Simulation summary

MgCl2, sheet by DFT-PBEsol → EA 2.17 eV